First-principles data

Au2Na (space group #227) (+1.5% uniaxial strain along [110]) was studied in GGA-PBEsol, where its average DOS within approximately ±0.2 eV of the Fermi level equals 0.230 states/eV per atom, its strain-induced change in total energy equals 1.114 meV per atom and its tension-positive uniaxial stress equals 1.411 GPa.

Within HSE06@PBE, γ-Ge3N4 (space group Fd-3m) (-1.5% uniaxial strain along [001]) is found to have a calculated minimum direct band gap of 3.200 eV.

Ni4SnSi (space group #187) was studied in revTPSS (remark: doubtful: it includes the strain energy of another functional's geometry), where its formation energy equals -0.33 eV/atom.

Ti2TaWCo8 (space group #160) (-1% biaxial strain in the (0001) plane) was studied in EAM (force field), where its mean atomic volume equals 12.8 Å3/atom.

Within WC, CoZnTe2 (space group P-4m2) (on the lattice of MnZnTe2) is found to have a maximum site-projected spin moment of 2.026 μ_B.

KLaRu2O6 (space group #38) was studied in GGA-PBEsol, where its bulk modulus B0 equals 170 GPa.

Within r²SCAN, BaCaTi2O6 (space group #25) is found to have a calculated energy band gap of 2.43 eV.

Within r²SCAN, a sheet of SnGeSb4Se8 is found to have a mh* (harmonic average over directions) of 0.828 m_0.

Within HSE, B4N3P (space group #38) is found to have a calculated energy band gap of 1.32 eV.

Within GGA-PBE, In2GaAlP4 (space group #115) (on the lattice of In2GaAlAs4) is found to have a mh* (harmonic average over directions) of 0.101 m_0, a G_Hill of 34.43 GPa, an E_VRH of 79.20 GPa, a single-crystal elastic constant C11 of 88.05 GPa and a single-crystal elastic constant C12 of 4.73 GPa.

Li3Co4SnO8 (space group #12) was studied in PBE+U, where its mean atomic volume equals 9.8 Å3/atom.

Within GGA-PBEsol, TaNbC2 (space group #187) is found to have a unit-cell parameter a of 3.680 Å, a lattice parameter c of 4.389 Å, a crystallographic density Dx of 9.612 g/cc and a mean nearest-neighbour (NN) spacing of 2.124 Å.

Within GGA-PBEsol, SnBiSbTe4 (space group #160) (remark: doubtful: it includes the strain energy of another functional's geometry) is found to have a formation energy of -0.25 eV/atom.

Within PBE+D3, Na2Ag2SeTe (space group P4mm) is found to have a min. optical phonon freq. at Γ (imag. as negative) of 53.81 cm-1.

Within GGA-PBE, GeSi5 (space group #51) (-1.6% uniaxial strain along [010]) (remark: doubtful: the k-points may have missed a band edge, or a crossing of bands) is found to have a calculated energy band gap of 0.46 eV.

Mg2Mn3AlSe8 (space group #166) was studied in GGA-PBE, where its average DOS within approximately ±0.4 eV of the Fermi level equals 0.337 states/eV per atom, its spin polarization near EF equals 80.62 % and its maximum site-projected spin moment equals 3.793 μ_B.